DFT results

Formula & Symmetry & Case & Functional & Remark & A_iso(⁶⁹Ga) [MHz] & Dipolar hyperfine coupling T(⁶⁹Ga) (A∥ = A_iso + 2T) [MHz] \\
\hline
wurtzite GaN & P63mc & interstitial Ag, charge +2, spin 1/2, about Cs symmetry, nucleus: Ga with 4 N at 1.90 to 2.01 Å and 1 Ag at 2.57 Å, 2.01 Å from the atom with the most spin, mean of 2 alike & DD-PBE0 on HSE06 geometries & the isotropic part lacks core polarization & -73.3 & -1.40 \\